First-principles data

tetragonal Ga1 Zn1 Zr4 (space group P4/mcc, #124), (101) surface, 4.1-Å-thick slab by hybrid DFT (HSE06) => average DOS within approximately ±0.2 eV of the Fermi level 0.895 states/eV per atom
tetragonal Ba1 Ge3 Zn1 (space group I4mm, #107), (100) surface, 7.1-Å-thick slab by BLYP (remark: doubtful) => average DOS within approximately ±0.2 eV of the Fermi level 0.324 states/eV per atom
orthorhombic TiSi (titanium monosilicide) (space group Cmmm, #65) by HSEsol => average DOS within approximately ±0.2 eV of the Fermi level 0.398 states/eV per atom, mean Fermi velocity ⟨vF⟩ 5.340 10⁵ m/s
tetragonal Fe4 Ge2 Yb1 (space group P42/mnm, #136), (100) surface, 3.5-Å-thick slab by hybrid DFT (HSE06) => average DOS within approximately ±0.2 eV of the Fermi level 0.380 states/eV per atom, spin polarization P close to the Fermi level -0.32 %, largest local spin magnetic moment μ_spin 2.963 μ_B
trigonal Ag1 Mn1 Se2 (space group P-3m1, #164), (10-10) surface, 9.8-Å-thick slab by r²SCAN+rVV10 => average DOS within approximately ±0.2 eV of the Fermi level 0.288 states/eV per atom, spin polarization P close to the Fermi level 99.59 %, largest local spin magnetic moment μ_spin 4.294 μ_B
Au2Ag6Sb (space group Immm) by WC => average DOS within approximately ±0.2 eV of the Fermi level 0.255 states/eV per atom
trigonal Ga2 Ir2 Mg1 Sc1 (space group P-3m1, #164), (11-20) surface, 6.5-Å-thick slab by hybrid DFT (HSE06) => average DOS within approximately ±0.2 eV of the Fermi level 0.332 states/eV per atom
Ag1 Ti4 Zn1, film, in (110) orientation,, thickness ~8 Å, Li replacing the outermost Ag atoms by HSEsol => average DOS within approximately ±0.2 eV of the Fermi level 0.419 states/eV per atom, spin polarization P close to the Fermi level 7.25 %, largest local spin magnetic moment μ_spin 1.273 μ_B
tetragonal O2 Sb3 Sr6 (space group I4/mmm, #139), (101) surface, 4.9-Å-thick slab by DFT (r2SCAN) => average DOS within approximately ±0.2 eV of the Fermi level 0.736 states/eV per atom
tetragonal B2 Mo2 V1 (space group P4/mbm, #127) by MS-B86bl => average DOS within approximately ±0.2 eV of the Fermi level 0.460 states/eV per atom
Sr2PdIn2 (space group C2/m), (010) surface, 8.8 Å film by r²SCAN+SOC => average DOS within approximately ±0.2 eV of the Fermi level 0.625 states/eV per atom
tetragonal Bi1 Ga2 Ge1 (space group I-42d, #122) by HISS => average DOS within approximately ±0.2 eV of the Fermi level 0.439 states/eV per atom
monoclinic Ba1 Rh2 Si2 (space group P21/c, #14), (010) surface, 10.0-Å-thick slab by DFT-PBEsol => average DOS within approximately ±0.2 eV of the Fermi level 0.486 states/eV per atom
orthorhombic As1 S1 Zr1 (space group Immm, #71) by r²SCAN-L => average DOS within approximately ±0.2 eV of the Fermi level 0.192 states/eV per atom
tetragonal Ni1 Ta1 (space group P4/nmm, #129), (001) surface, 17.3-Å-thick slab by r²SCAN+rVV10 => average DOS within approximately ±0.2 eV of the Fermi level 0.655 states/eV per atom
tetragonal Ag2 Cu1 Se4 Sn1 (space group I-42m, #121), (100) surface, 8.5-Å-thick slab by DFT-PBEsol => average DOS within approximately ±0.2 eV of the Fermi level 0.479 states/eV per atom
hexagonal Mn1 Sn1 (space group P6/mmm, #191), (10-11) surface, 7.4-Å-thick slab by optB86b-vdW => average DOS within approximately ±0.2 eV of the Fermi level 0.893 states/eV per atom, spin polarization P close to the Fermi level -40.81 %, largest local spin magnetic moment μ_spin 3.532 μ_B
hexagonal Mg3 Pt1 Si2 Y3 (space group P-62m, #189) by DFT (LDA) => average DOS within approximately ±0.2 eV of the Fermi level 0.424 states/eV per atom
orthorhombic Al2 Co1 O8 Te1 (space group Cmmm, #65), (100) surface, 9.2-Å-thick slab by DFT (r2SCAN) => average DOS within approximately ±0.2 eV of the Fermi level 0.232 states/eV per atom, spin polarization P close to the Fermi level -100 %, largest local spin magnetic moment μ_spin 2.741 μ_B
orthorhombic Co2 Ni3 Pd2 (space group Imm2, #44), (110) surface, 10.4-Å-thick slab by DFT (LDA) => average DOS within approximately ±0.2 eV of the Fermi level 1.303 states/eV per atom, spin polarization P close to the Fermi level -78.79 %, largest local spin magnetic moment μ_spin 1.894 μ_B
Hf2CuGe (space group P21/m), (001) surface, 14.0 Å film by HSEsol => average DOS within approximately ±0.2 eV of the Fermi level 0.548 states/eV per atom
monoclinic Cu1 Nb2 Se6 (space group C2/m, #12), freestanding sheet, 2L by r²SCAN+D3(BJ) => average DOS within approximately ±0.2 eV of the Fermi level 0.382 states/eV per atom
Pt2Cu (space group Pnma), (001) surface, 16.2 Å film by DFT (r2SCAN) => average DOS within approximately ±0.2 eV of the Fermi level 0.853 states/eV per atom
hexagonal Ge1 Os1 Sc1 (space group P-62m, #189), (10-10) surface, 6.0-Å-thick slab by hybrid DFT (HSE06) => average DOS within approximately ±0.2 eV of the Fermi level 0.567 states/eV per atom
tetragonal Ga1 Rh2 Si1 Y1 (space group P4/nmm, #129), (100) surface, 8.1-Å-thick slab by r²SCAN+SOC (remark: doubtful) => average DOS within approximately ±0.2 eV of the Fermi level 0.496 states/eV per atom
monoclinic Au1 In1 Ni1 Sn1 (space group C2/m, #12), (010) surface, 4.1-Å-thick slab by hybrid DFT (HSE06) => average DOS within approximately ±0.2 eV of the Fermi level 0.339 states/eV per atom
hexagonal Co1 Fe1 Pt1 (space group P-6m2, #187) by SCAN+rVV10 => average DOS within approximately ±0.2 eV of the Fermi level 0.479 states/eV per atom, mean Fermi velocity ⟨vF⟩ 4.723 10⁵ m/s, spin polarization P close to the Fermi level -46.23 %, largest local spin magnetic moment μ_spin 3.032 μ_B
tetragonal Sc4 Zn1 (space group I4/mmm, #139), (101) surface, 9.6-Å-thick slab by DFT (r2SCAN) => average DOS within approximately ±0.2 eV of the Fermi level 1.382 states/eV per atom
trigonal Au2 Ga1 Sc1 Zn2 (space group P-3m1, #164), (11-20) surface, 8.9-Å-thick slab by TM => average DOS within approximately ±0.2 eV of the Fermi level 0.402 states/eV per atom
monoclinic Al3 Cu1 Y2 (space group Cm, #8), (010) surface, 11.1-Å-thick slab by hybrid DFT (HSE06) (remark: doubtful) => average DOS within approximately ±0.2 eV of the Fermi level 0.494 states/eV per atom
trigonal C4 Mo1 Si2 Ta1 (space group P3m1, #156) by r²SCAN-L => average DOS within approximately ±0.2 eV of the Fermi level 0.424 states/eV per atom
VSn2 (space group I4/mcm), (101) surface, 8.3 Å film by DFT (r2SCAN) => average DOS within approximately ±0.2 eV of the Fermi level 0.592 states/eV per atom